formula	space group	theory	average Os-site bond length (6 nearest neighbors) [angstrom]
ZnOsO4	P2/c, no. 13	r2SCAN meta-GGA	1.928